monoclinic Rb$_{2}$KYF$_{6}$, neutral K self-interstitial (K$_{i}$), 40-atom cell by HSE06 hybrid DFT (remark: doubtful) → net spin moment of the cell 0.000 μB, largest spin moment on one atom 0.000 μB
RuS, neutral vacant Ru site (Va$_{Ru}$) in a sheet, 36-atom cell by HSE06 hybrid DFT (remark: doubtful) → work function 4.79 eV
InTeI (C2/m, monoclinic), neutral vacant In site (Va$_{In}$), 36-atom cell, from the pure elements by r2SCAN+D3(BJ) → formation energy 2.92 eV
Ru2Co2CuAl5 (P4/mmm) by r2SCAN meta-GGA → calculated band gap 0.00 eV
Y$_{2}$RuFe$_{3}$ (P6$_{3}$/mmc, hexagonal), Y-site Zr (Zr$_{Y}$), 25% Zr by DFT-LDA → density of states within about 0.4 eV of the Fermi level 1.136 states/eV per atom, spin polarisation near the Fermi level -16.83 %, net spin moment of the cell 7.894 μB, largest spin moment on one atom 1.442 μB
V$_{8}$N (P4$_{2}$/mnm, tetragonal) by r2SCAN+D3(BJ) → density of states within about 0.4 eV of the Fermi level 0.964 states/eV per atom
Sc2Te3 (C2/m), (010) surface, 12.2 Å film by HSE06 hybrid DFT → ionization energy 5.35 eV
MgNiN (P4/mmm, tetragonal), (110) surface, 13.2 Å film by GGA-PBEsol → calculated band gap 0.00 eV